First-principles data

1. dried non-crystalline SiO2 with strained, surface-exposed Si and free OH at an areal density of 1.4 nm⁻², Si atom (bonded to 2 H and 2 N) of intact adsorbed SiH2(NHtBu)2, coverage 0.69 × 10¹⁴ cm⁻²: r2SCAN+rVV10 (remark: one small patch, and a learned potential made the glass; the surface is metastable, as it has a lower form) silicon–hydrogen bond length 1.47 angstrom, shortest Si-N bond distance 1.72 angstrom, max. Si-N bond distance 1.86 angstrom, vertical distance above the highest heavy atom of the adsorbate-free surface 0.7 angstrom
2. bare Pt(111), Si atom (in SiH; bonded to H, and to 3 Pt of the surface) of reacted SiH2I2 (split into SiH (on Pt), H (on Pt) and 2 × I (on Pt)), coverage 0.94 per nm²: r2SCAN+rVV10 (remark: other products may be lower) silicon–hydrogen bond length 1.49 angstrom, smallest r(Si–Pt) to a substrate atom 2.26 angstrom, distance from Si to the farthest surface Pt atom bonded to it 2.29 angstrom, vertical distance above the highest heavy atom of the adsorbate-free surface 1.7 angstrom
3. silicon (100) surface in the 2×1 reconstruction with one fluorine atom bonded to each dimer atom, Si atom (in H8NSi3; bonded to 2 H and N, and to F of the surface) of reacted trisilylamine (split into FH8NSi3 (with F from the slab, with no bond to the surface) and H (on Si)), coverage 0.85 × 10¹⁴ cm⁻²: r2SCAN+rVV10 (remark: other products may be lower) silicon–hydrogen bond length 1.47 angstrom, silicon–nitrogen bond length 1.71 angstrom, adsorbate–surface Si–F bond length 1.62 angstrom, vertical distance above the highest heavy atom of the adsorbate-free surface 1.5 angstrom